compound; system; method; remark; result
aqueous reaction H2O + Si(OH)3(OSi(OH)(OSi(OH)3)2) → Si(OH)4 + Si(OH)3(OSi(OH)2(OSi(OH)3)); undissociated solutes at 1 mol L⁻¹ in pure water, no explicit solvent molecules; ωB97M-V/SMD//B3LYP-D4; checked against only a few measurements; "free energy of reaction ΔG_r (T = 25 °C) 15.8 kJ mol⁻¹; electronic energy of reaction 41.0 kJ mol⁻¹"
process CH₃C(O)OOH + SiH(OH)₃ → CH₃COOH + Si(OH)₄ in the aqueous phase; undissociated solutes at 1 mol L⁻¹ in pure water, no explicit solvent molecules; PBE0-D3(BJ)/SMD//B3LYP-D4; checked against only a few measurements; free energy of reaction ΔG_r (T = 25 °C) -441.1 kJ mol⁻¹
Si(OH)₃(OSi(OH)₃) → Si(OH)₃(OS(O)₂(OH)) step in water (H₂SO₄ consumed, Si(OH)₄ produced); undissociated solutes at 1 mol L⁻¹ in pure water, no explicit solvent molecules; ωB97M-V/C-PCM//B3LYP-D4; checked against only a few measurements; free energy of reaction ΔG_r (T = 25 °C) 15.3 kJ mol⁻¹
process H₂O₂ + Ge(OH)(GeH₃)₂(SiH₃) → H₂O + Ge(OH)(GeH₃)₂(OSiH₃) in the aqueous phase; undissociated solutes at 1 mol L⁻¹ in pure water, no explicit solvent molecules; PBE0-D3(BJ)/SMD//B3LYP-D4; checked against only a few measurements; free energy of reaction ΔG_r (T = 25 °C) -421.5 kJ mol⁻¹
process SiF₃(SnH₃) + H₂O → SiF₃(OH) + SnH₄ in the aqueous phase; undissociated solutes at 1 mol L⁻¹ in pure water, no explicit solvent molecules; LC-ωPBE-D3(BJ)/SMD//B3LYP-D4; checked against only a few measurements; free energy of reaction ΔG_r (T = 25 °C) -88.4 kJ mol⁻¹
the aqueous reaction H9FN6Si4 (SMILES F[Si]12N[SiH]3N[SiH](N[SiH](N3)N1)N2) + H2O → H11FN6OSi4 (SMILES N[SiH]1N[SiH]2N[SiH](N1)N[Si](O)(F)N2); undissociated molecules at 1 mol/L in pure water, no explicit solvent; r2SCAN-D4/SMD//B3LYP-D4; checked against only a few measurements; free energy of reaction ΔG_r (T = 25 °C) -98.9 kJ mol⁻¹
process H₂O₂ + Ge(OH)₃(OGeF₃) → GeF₃(OOH) + Ge(OH)₄ in the aqueous phase; undissociated solutes at 1 mol L⁻¹ in pure water, no explicit solvent molecules; DLPNO-CCSD(T)/CBS//B3LYP-D4 plus ωB97M-V/SMD solvation; checked against only a few measurements; free energy of reaction ΔG_r (T = 25 °C) 23.4 kJ mol⁻¹
the aqueous reaction HF + H16Si10 (SMILES [SiH2]1[SiH]2[SiH2][SiH]3[SiH2][SiH]1[SiH2][SiH]([SiH2]2)[SiH2]3) → H17FSi10 (SMILES F[SiH2][SiH]1[SiH2][SiH]2[SiH2][SiH2][SiH2][SiH]([SiH2]1)[SiH2]2); undissociated molecules at 1 mol/L in pure water, no explicit solvent; ωB97M-V/SMD//B3LYP-D4; "checked against only a few measurements; the continuum hydrates HF too weakly"; "free energy of reaction ΔG_r (T = 25 °C) -63.1 kJ mol⁻¹; electronic energy of reaction -90.4 kJ mol⁻¹"
process HOCl + Ge(OH)₂(SiH₃)₂ → HCl + Ge(OH)₂(SiH₃)(OSiH₃) in the aqueous phase; undissociated solutes at 1 mol L⁻¹ in pure water, no explicit solvent molecules; ωB97M-V/SMD//B3LYP-D4; checked against only a few measurements; "free energy of reaction ΔG_r (T = 25 °C) -371.7 kJ mol⁻¹; electronic energy of reaction -377.4 kJ mol⁻¹"
process H₂O₂ + GaCl₂(NH₂)(H₂O) → GaCl₂(ONH₂)(H₂O) + H₂O in the aqueous phase; undissociated solutes at 1 mol L⁻¹ in pure water, no explicit solvent molecules; LC-ωPBE-D3(BJ)/SMD//B3LYP-D4; checked against only a few measurements; free energy of reaction ΔG_r (T = 25 °C) -77.8 kJ mol⁻¹
process NH₃ + SiH(SiH₃)₃ → Si(NH₂)(SiH₃)₃ + H₂ in the aqueous phase; undissociated solutes at 1 mol L⁻¹ in pure water, no explicit solvent molecules; PBE0-D3(BJ)/SMD//B3LYP-D4; checked against only a few measurements; free energy of reaction ΔG_r (T = 25 °C) 4.0 kJ mol⁻¹
aqueous reaction H2O + Si(OH)3(OSi(OH)2(OSi(OH)3)) → Si(OH)4 + Si(OH)3(OSi(OH)3); undissociated solutes at 1 mol L⁻¹ in pure water, no explicit solvent molecules; ωB97M-V/SMD//B3LYP-D4; checked against only a few measurements; "free energy of reaction ΔG_r (T = 25 °C) 6.4 kJ mol⁻¹; electronic energy of reaction 36.1 kJ mol⁻¹"
reaction of Si(OH)₃(OSi(OH)₃) with H₂O₂ in water to yield Si(OH)₃(OOH) and Si(OH)₄; undissociated solutes at 1 mol L⁻¹ in pure water, no explicit solvent molecules; ωB97M-V/SMD//B3LYP-D4; checked against only a few measurements; "free energy of reaction ΔG_r (T = 25 °C) 23.8 kJ mol⁻¹; electronic energy of reaction 33.2 kJ mol⁻¹"
process NH₃ + Ge(OH)₂(GeH₃)₂ → GeH₄ + Ge(OH)₂(NH₂)(GeH₃) in the aqueous phase; undissociated solutes at 1 mol L⁻¹ in pure water, no explicit solvent molecules; PBE0-D3(BJ)/SMD//B3LYP-D4; checked against only a few measurements; free energy of reaction ΔG_r (T = 25 °C) 14.1 kJ mol⁻¹
aqueous reaction H3PO4 + Si(OH)3(OSiF(OH)2) → SiF(OH)2(OP(O)(OH)2) + Si(OH)4; undissociated solutes at 1 mol L⁻¹ in pure water, no explicit solvent molecules; DLPNO-CCSD(T)/CBS//B3LYP-D4 plus ωB97M-V/SMD solvation; checked against only a few measurements; free energy of reaction ΔG_r (T = 25 °C) 15.6 kJ mol⁻¹
solution-phase reaction H₃PO₄ + SiF(OH)₃ → H₂O + SiF(OH)₂(OP(O)(OH)₂) with water as the solvent; undissociated solutes at 1 mol L⁻¹ in pure water, no explicit solvent molecules; LC-ωPBE-D3(BJ)/SMD//B3LYP-D4; checked against only a few measurements; free energy of reaction ΔG_r (T = 25 °C) 11.4 kJ mol⁻¹
the aqueous reaction H2O + GaCl2(NH2)(H2O) → NH3 + GaCl2(OH)(H2O); undissociated molecules at 1 mol/L in pure water, no explicit solvent; ωB97M-V/C-PCM//B3LYP-D4; checked against only a few measurements; free energy of reaction ΔG_r (T = 25 °C) 51.3 kJ mol⁻¹
process H₂O + GeH(OH)₂(GeH₃) → GeH₄ + GeH(OH)₃ in the aqueous phase; undissociated solutes at 1 mol L⁻¹ in pure water, no explicit solvent molecules; ωB97M-V/C-PCM//B3LYP-D4; checked against only a few measurements; free energy of reaction ΔG_r (T = 25 °C) -26.0 kJ mol⁻¹
the aqueous reaction HF + S(GeH3)(GeH2OH) → GeH2F(OH) + SH(GeH3); undissociated molecules at 1 mol/L in pure water, no explicit solvent; r2SCAN-D4/SMD//B3LYP-D4; "checked against only a few measurements; the continuum hydrates HF too weakly"; free energy of reaction ΔG_r (T = 25 °C) -22.8 kJ mol⁻¹
process NH₂OH + Ge(OH)₃(OSiH₃) → Ge(OH)₃(ONH₂) + SiH₃(OH) in the aqueous phase; undissociated solutes at 1 mol L⁻¹ in pure water, no explicit solvent molecules; ωB97M-V/C-PCM//B3LYP-D4; checked against only a few measurements; free energy of reaction ΔG_r (T = 25 °C) 16.1 kJ mol⁻¹
process HF + Ge(OH)(SiH₃)₃ → GeF(OH)(SiH₃)₂ + SiH₄ in the aqueous phase; undissociated solutes at 1 mol L⁻¹ in pure water, no explicit solvent molecules; ωB97M-V/C-PCM//B3LYP-D4; checked against only a few measurements; free energy of reaction ΔG_r (T = 25 °C) -57.6 kJ mol⁻¹
process SiHF₂(GeH₃) + H₂O → SiF₂(OH)(GeH₃) + H₂ in the aqueous phase; undissociated solutes at 1 mol L⁻¹ in pure water, no explicit solvent molecules; DLPNO-CCSD(T)/CBS//B3LYP-D4 plus ωB97M-V/SMD solvation; checked against only a few measurements; free energy of reaction ΔG_r (T = 25 °C) -93.3 kJ mol⁻¹
process H₂O₂ + Al(OH)₂(SbH₂)(H₂O) → H₂O + Al(OH)₂(OSbH₂)(H₂O) in the aqueous phase; undissociated solutes at 1 mol L⁻¹ in pure water, no explicit solvent molecules; r2SCAN-D4/SMD//B3LYP-D4; checked against only a few measurements; free energy of reaction ΔG_r (T = 25 °C) -425.5 kJ mol⁻¹
aqueous-phase reaction of H₃PO₄ with Si(OH)(OSiH₃)(NHSiH₃)₂ to form Si(OH)(NHSiH₃)₂(OP(O)(OH)₂) and SiH₃(OH); undissociated solutes at 1 mol L⁻¹ in pure water, no explicit solvent molecules; DLPNO-CCSD(T)/CBS//B3LYP-D4 plus ωB97M-V/SMD solvation; checked against only a few measurements; free energy of reaction ΔG_r (T = 25 °C) 6.2 kJ mol⁻¹
aqueous-phase reaction of Ga(OH)₂(OGa(OH)₂(H₂O))(H₂O) with HCl to give GaCl(OH)₂(H₂O) and Ga(OH)₃(H₂O); undissociated solutes at 1 mol L⁻¹ in pure water, no explicit solvent molecules; LC-ωPBE-D3(BJ)/SMD//B3LYP-D4; checked against only a few measurements; free energy of reaction ΔG_r (T = 25 °C) -22.4 kJ mol⁻¹
aqueous reaction CH3COOH + In(OH)2(AsH2)(H2O) → In(OH)2(OC(O)(CH3))(H2O) + AsH3; undissociated solutes at 1 mol L⁻¹ in pure water, no explicit solvent molecules; LC-ωPBE-D3(BJ)/SMD//B3LYP-D4; checked against only a few measurements; free energy of reaction ΔG_r (T = 25 °C) 12.0 kJ mol⁻¹
process Si(OH)₂(OSiH₃)(CH₂CH₂CH₃) + HF → SiF(OH)₂(CH₂CH₂CH₃) + SiH₃(OH) in the aqueous phase; undissociated solutes at 1 mol L⁻¹ in pure water, no explicit solvent molecules; ωB97M-V/C-PCM//B3LYP-D4; checked against only a few measurements; free energy of reaction ΔG_r (T = 25 °C) -29.7 kJ mol⁻¹
Si(OH)₃(OGe(OH)₃) → Si(OH)₃(OP(O)(OH)₂) step in water (H₃PO₄ consumed, Ge(OH)₄ produced); undissociated solutes at 1 mol L⁻¹ in pure water, no explicit solvent molecules; ωB97M-V/C-PCM//B3LYP-D4; checked against only a few measurements; free energy of reaction ΔG_r (T = 25 °C) 5.5 kJ mol⁻¹
process H₂O₂ + SiH(GeH₃)₂(SiH₃) → H₂O + Si(OH)(GeH₃)₂(SiH₃) in the aqueous phase; undissociated solutes at 1 mol L⁻¹ in pure water, no explicit solvent molecules; DLPNO-CCSD(T)/CBS//B3LYP-D4 plus ωB97M-V/SMD solvation; checked against only a few measurements; free energy of reaction ΔG_r (T = 25 °C) -406.1 kJ mol⁻¹
process H₃PO₄ + GeH₂(SiH₃)₂ → P(O)(OH)₂(OGeH₂SiH₃) + SiH₄ in the aqueous phase; undissociated solutes at 1 mol L⁻¹ in pure water, no explicit solvent molecules; PBE0-D3(BJ)/SMD//B3LYP-D4; checked against only a few measurements; free energy of reaction ΔG_r (T = 25 °C) -0.7 kJ mol⁻¹
the aqueous reaction NH2OH + Sn(OH)3(OSn(OH)3) → Sn(OH)3(ONH2) + Sn(OH)4; undissociated molecules at 1 mol/L in pure water, no explicit solvent; LC-ωPBE-D3(BJ)/SMD//B3LYP-D4; checked against only a few measurements; free energy of reaction ΔG_r (T = 25 °C) 8.8 kJ mol⁻¹
aqueous-phase reaction of In(OH)₂(OInF(OH)(H₂O))(H₂O) with H₂O to give InF(OH)₂(H₂O) and In(OH)₃(H₂O); undissociated solutes at 1 mol L⁻¹ in pure water, no explicit solvent molecules; PBE0-D3(BJ)/SMD//B3LYP-D4; checked against only a few measurements; free energy of reaction ΔG_r (T = 25 °C) 38.3 kJ mol⁻¹